Calculations on V2NaSiO6 (space group C2) with the learned potential PET-OMATPES, at its own relaxed structure and not DFT's yield an equilibrium volume predicted by a machine-learned interatomic potential of 11.42 Å3/atom, a formation energy ΔEf with structures relaxed and evaluated by a machine-learned interatomic potential of -2.648 eV atom⁻¹ and a formation energy with respect to competing phases, with relaxations and energies from the same ML interatomic potential of 34 meV/atom. With r2SCAN+rVV10, we obtain for Th2OCl (space group P-3m1) (remark: the magnetic order is undecided) a maximum local moment m_max of 0.11 μ_B, a net magnetization of 0.05 T and a magnitude of the spin polarization at the Fermi level of 9 %. With r2SCAN+U, we obtain for CoK2F6 (space group Fm-3m) (element: K) an average binding energy of interstitial K of 4.97 eV atom⁻¹, an average K intercalation voltage of 4.97 V, a volume expansion upon K insertion of 23.9 % and an energy above the convex hull of competing phases when fully loaded with potassium of -10 meV/atom. Calculations on UOF2 (space group P63/mmc) with r2SCAN+rVV10 yield a calculated VBM–CBM gap of 0.59 eV. Calculations on PbFe2Te4 (space group C2/m) with r2SCAN+rVV10 yield a density of 6.38 g cm⁻³, a decomposition energy ΔEd (compound minus competing phases) of 133 meV/atom and a cohesive energy Ec of 3.36 eV atom⁻¹. Calculations on Mg2La2S5 (space group Cmc21) with GGA-PBE yield a mean atomic volume of 22.0 Å3/atom. With GGA-PBE, we obtain for AlBO3 (space group C2/c) (NSP calculation) a calculated smallest direct gap of 6.45 eV. Calculations on NiSr2O3Cl (space group P4/nmm) with r2SCAN+U yield a density of 4.89 g cm⁻³, a decomposition energy ΔEd (compound minus competing phases) of 15 meV/atom and a total DOS at the Fermi energy of 0.19 per eV per atom.